First-principles data

1. gaseous Hf(NHMe)(NMe2)3, name: tris(dimethylamido)(methylamido)hafnium: ωB97M-V//ωB97X-D3(BJ) (remark: not checked against measurements) vertical ionisation energy (VIE) 7.53 eV, adiabatic ionization energy 6.96 eV
2. gaseous Co(MeCp)(chd), name: (1,3-cyclohexadiene)(methylcyclopentadienyl)cobalt: ωB97M-V//ωB97X-D3(BJ) (remark: not checked against measurements; the double hybrid and the other functionals disagree) vertical ionisation energy (VIE) 6.60 eV, adiabatic ionization energy 6.15 eV, EA_ad 0.07 eV, negative-ion vertical detachment energy 0.38 eV